Formula & Case & Theory & Remark & log10 of the relative uptake rate on Mo(110) versus Si3N4 at 250 °C & log10 of the relative uptake rate on Mo(110) versus Si3N4 at 400 °C \\
\hline
bare Mo(110) versus amorphous Si3N4 with surface densities of 4.3 nm⁻² NH2 and 4.3 nm⁻² NH & initial uptake of MoCl5 after the inhibitor N,N-dimethylaniline (100 Pa; a full layer wherever it stays), partial pressure of the precursor: 10 Pa & transition-state theory on optB88-vdW//r2SCAN+rVV10 (no better than guessing on published processes) & r2SCAN+rVV10 missed its lab check on sticking probabilities; first steps on ideal surfaces, not a film's selectivity; one patch of a glass that a learned potential made; the slab has a lower form; this approach missed its lab check on selectivity; uptake on Mo(110) may be too high; uptake on Si3N4 may be too high & 0.0 & 0.0 \\